DFT results

- CuKO2 [#63], temperature: 300, mass of: K, mass: 12.0: Boltzmann equation in r²SCAN+U, with K's mass set to 12 interband tunnelling share of the lattice thermal conductivity at room temperature (Boltzmann equation, r²SCAN+U, modified mass for one element) 3.38 %, relative contribution of four-phonon processes to the scattering of heat-carrying modes at room temperature, from the r²SCAN+U Boltzmann transport equation with the atomic mass of one element modified 15.0 %, Λ50 at room temperature (phonon BTE, r2SCAN+U, mass of one element changed) 16.0 nm, κ_lat(300 K) along the a axis from the BTE with r2SCAN+U force constants and mass substitution on one element 2.65 W/mK, b-axis κL at room temperature (r2SCAN+U, phonon BTE, one element's mass altered) 4.10 W/mK, c-axis lattice thermal conductivity at room temperature from the Boltzmann transport equation in r2SCAN+U with the atomic mass of one element modified 17.29 W/mK
- In3Ni4YO14 [#166], temperature: 300, mass of: In, mass: 204.4: Boltzmann equation in r²SCAN+U, with In's mass set to 204.4 interband tunnelling share of the lattice thermal conductivity at room temperature (Boltzmann equation, r²SCAN+U, modified mass for one element) 14.41 %, relative contribution of four-phonon processes to the scattering of heat-carrying modes at room temperature, from the r²SCAN+U Boltzmann transport equation with the atomic mass of one element modified 18.4 %, Λ50 at room temperature (phonon BTE, r2SCAN+U, mass of one element changed) 10.4 nm, κ_lat(300 K) along the a axis from the BTE with r2SCAN+U force constants and mass substitution on one element 3.79 W/mK, b-axis κL at room temperature (r2SCAN+U, phonon BTE, one element's mass altered) 3.79 W/mK, c-axis lattice thermal conductivity at room temperature from the Boltzmann transport equation in r2SCAN+U with the atomic mass of one element modified 4.57 W/mK
- CuCsO [#63], temperature: 300, mass of: Cs, mass: 39.1: Boltzmann equation in r²SCAN+U, with Cs's mass set to 39.1 interband tunnelling share of the lattice thermal conductivity at room temperature (Boltzmann equation, r²SCAN+U, modified mass for one element) 6.90 %, relative contribution of four-phonon processes to the scattering of heat-carrying modes at room temperature, from the r²SCAN+U Boltzmann transport equation with the atomic mass of one element modified 18.6 %, Λ50 at room temperature (phonon BTE, r2SCAN+U, mass of one element changed) 8.5 nm, κ_lat(300 K) along the a axis from the BTE with r2SCAN+U force constants and mass substitution on one element 1.47 W/mK, b-axis κL at room temperature (r2SCAN+U, phonon BTE, one element's mass altered) 1.19 W/mK, c-axis lattice thermal conductivity at room temperature from the Boltzmann transport equation in r2SCAN+U with the atomic mass of one element modified 3.28 W/mK
- 3R-CoAgO2, temperature: 300, grain: 50, mass of: O, mass: 48.0: Boltzmann equation in r²SCAN+U, with O's mass set to 48 interband tunnelling share of the lattice thermal conductivity at room temperature (Boltzmann equation, r²SCAN+U, modified mass for one element) 0.15 %, relative contribution of four-phonon processes to the scattering of heat-carrying modes at room temperature, from the r²SCAN+U Boltzmann transport equation with the atomic mass of one element modified 10.3 %, Λ50 at room temperature (phonon BTE, r2SCAN+U, mass of one element changed) 63.7 nm, κ_lat(300 K) along the a axis from the BTE with r2SCAN+U force constants and mass substitution on one element 60.15 W/mK, b-axis κL at room temperature (r2SCAN+U, phonon BTE, one element's mass altered) 60.15 W/mK, c-axis lattice thermal conductivity at room temperature from the Boltzmann transport equation in r2SCAN+U with the atomic mass of one element modified 29.93 W/mK
- AuCu3O2 [#166], temperature: 300, mass of: Au, mass: 107.9: Boltzmann equation in r²SCAN+U, with Au's mass set to 107.9 interband tunnelling share of the lattice thermal conductivity at room temperature (Boltzmann equation, r²SCAN+U, modified mass for one element) 7.68 %, relative contribution of four-phonon processes to the scattering of heat-carrying modes at room temperature, from the r²SCAN+U Boltzmann transport equation with the atomic mass of one element modified 29.3 %, Λ50 at room temperature (phonon BTE, r2SCAN+U, mass of one element changed) 5.4 nm, κ_lat(300 K) along the a axis from the BTE with r2SCAN+U force constants and mass substitution on one element 3.16 W/mK, b-axis κL at room temperature (r2SCAN+U, phonon BTE, one element's mass altered) 3.16 W/mK, c-axis lattice thermal conductivity at room temperature from the Boltzmann transport equation in r2SCAN+U with the atomic mass of one element modified 2.45 W/mK
- brannerite V2CdO6, temperature: 300, mass of: Cd, mass: 200.6: Boltzmann equation in r²SCAN+U, with Cd's mass set to 200.6 interband tunnelling share of the lattice thermal conductivity at room temperature (Boltzmann equation, r²SCAN+U, modified mass for one element) 10.06 %, relative contribution of four-phonon processes to the scattering of heat-carrying modes at room temperature, from the r²SCAN+U Boltzmann transport equation with the atomic mass of one element modified 10.8 %, Λ50 at room temperature (phonon BTE, r2SCAN+U, mass of one element changed) 5.6 nm, κ_lat(300 K) along the a axis from the BTE with r2SCAN+U force constants and mass substitution on one element 2.91 W/mK, b-axis κL at room temperature (r2SCAN+U, phonon BTE, one element's mass altered) 6.96 W/mK, c-axis lattice thermal conductivity at room temperature from the Boltzmann transport equation in r2SCAN+U with the atomic mass of one element modified 2.84 W/mK
- CuNaO2 [#12], temperature: 300, mass of: Na, mass: 39.1: Boltzmann equation in r²SCAN+U, with Na's mass set to 39.1 interband tunnelling share of the lattice thermal conductivity at room temperature (Boltzmann equation, r²SCAN+U, modified mass for one element) 1.00 %, relative contribution of four-phonon processes to the scattering of heat-carrying modes at room temperature, from the r²SCAN+U Boltzmann transport equation with the atomic mass of one element modified 14.0 %, Λ50 at room temperature (phonon BTE, r2SCAN+U, mass of one element changed) 17.0 nm, κ_lat(300 K) along the a axis from the BTE with r2SCAN+U force constants and mass substitution on one element 5.22 W/mK, b-axis κL at room temperature (r2SCAN+U, phonon BTE, one element's mass altered) 32.12 W/mK, c-axis lattice thermal conductivity at room temperature from the Boltzmann transport equation in r2SCAN+U with the atomic mass of one element modified 6.49 W/mK
- Mo4Cs2O13 [#146], temperature: 300, mass of: Cs, mass: 204.4: Boltzmann equation in r²SCAN+U, with Cs's mass set to 204.4 interband tunnelling share of the lattice thermal conductivity at room temperature (Boltzmann equation, r²SCAN+U, modified mass for one element) 24.00 %, relative contribution of four-phonon processes to the scattering of heat-carrying modes at room temperature, from the r²SCAN+U Boltzmann transport equation with the atomic mass of one element modified 15.0 %, Λ50 at room temperature (phonon BTE, r2SCAN+U, mass of one element changed) 5.8 nm, κ_lat(300 K) along the a axis from the BTE with r2SCAN+U force constants and mass substitution on one element 1.42 W/mK, b-axis κL at room temperature (r2SCAN+U, phonon BTE, one element's mass altered) 1.42 W/mK, c-axis lattice thermal conductivity at room temperature from the Boltzmann transport equation in r2SCAN+U with the atomic mass of one element modified 0.48 W/mK
- TiPt2O6 [#136], temperature: 300, mass of: Pt, mass: 47.9: Boltzmann equation in r²SCAN+U, with Pt's mass set to 47.9 interband tunnelling share of the lattice thermal conductivity at room temperature (Boltzmann equation, r²SCAN+U, modified mass for one element) 1.59 %, relative contribution of four-phonon processes to the scattering of heat-carrying modes at room temperature, from the r²SCAN+U Boltzmann transport equation with the atomic mass of one element modified 6.2 %, Λ50 at room temperature (phonon BTE, r2SCAN+U, mass of one element changed) 69.5 nm, κ_lat(300 K) along the a axis from the BTE with r2SCAN+U force constants and mass substitution on one element 29.76 W/mK, b-axis κL at room temperature (r2SCAN+U, phonon BTE, one element's mass altered) 29.76 W/mK, c-axis lattice thermal conductivity at room temperature from the Boltzmann transport equation in r2SCAN+U with the atomic mass of one element modified 38.25 W/mK
- CuLiO2 [#12], temperature: 300, mass of: Li, mass: 23.0: Boltzmann equation in r²SCAN+U, with Li's mass set to 23 interband tunnelling share of the lattice thermal conductivity at room temperature (Boltzmann equation, r²SCAN+U, modified mass for one element) 2.92 %, relative contribution of four-phonon processes to the scattering of heat-carrying modes at room temperature, from the r²SCAN+U Boltzmann transport equation with the atomic mass of one element modified 25.3 %, Λ50 at room temperature (phonon BTE, r2SCAN+U, mass of one element changed) 10.5 nm, κ_lat(300 K) along the a axis from the BTE with r2SCAN+U force constants and mass substitution on one element 4.21 W/mK, b-axis κL at room temperature (r2SCAN+U, phonon BTE, one element's mass altered) 22.97 W/mK, c-axis lattice thermal conductivity at room temperature from the Boltzmann transport equation in r2SCAN+U with the atomic mass of one element modified 4.80 W/mK
- AlCo4LiO8 [#216], temperature: 300, mass of: Li, mass: 65.0: Boltzmann equation in r²SCAN+U, with Li's mass set to 65 interband tunnelling share of the lattice thermal conductivity at room temperature (Boltzmann equation, r²SCAN+U, modified mass for one element) 0.79 %, relative contribution of four-phonon processes to the scattering of heat-carrying modes at room temperature, from the r²SCAN+U Boltzmann transport equation with the atomic mass of one element modified 3.3 %, Λ50 at room temperature (phonon BTE, r2SCAN+U, mass of one element changed) 241.5 nm, κ_lat(300 K) along the a axis from the BTE with r2SCAN+U force constants and mass substitution on one element 43.54 W/mK, b-axis κL at room temperature (r2SCAN+U, phonon BTE, one element's mass altered) 43.54 W/mK, c-axis lattice thermal conductivity at room temperature from the Boltzmann transport equation in r2SCAN+U with the atomic mass of one element modified 43.54 W/mK